Task: estimate the r²SCAN+rVV10 result for ScTi2Co3 (No. 123).
Answer: shear modulus 88 GPa and Young's modulus 219 GPa

Q: What does r²SCAN+rVV10 give for Nb3As (P42/n)?
A: The bulk modulus is 196 GPa.